Simulation summary

Calculations on MgNaSb (space group P4/nmm) with r²SCAN and r²SCAN+rVV10 yield an optical dielectric constant of 7.66, a vibrational part of the static dielectric constant of 7.13, an optical index n of 2.77, an optical anisotropy Δn of 0.280, a normal-incidence reflectance below the band gap of 0.220 and an electronic polarisability of 13.4 Å³ per formula unit.